Simulation summary

According to r²SCAN+rVV10, rhombohedral Sb2Te2Se (0001) covered by rhombohedral SbI3 (0001) has a work of separation of 0.261 J/m², a shortest distance across of 4.06 Å and an interface dipole of -0.0230 eV.
According to r2SCAN meta-GGA, orthorhombic Hf2BN (Cmcm, orthorhombic) has a density of 12.91 g/cm³, an energy above competing phases of 63 meV/atom, a cohesive energy of 7.27 eV/atom and a states at Fermi level of 0.24 per eV per atom.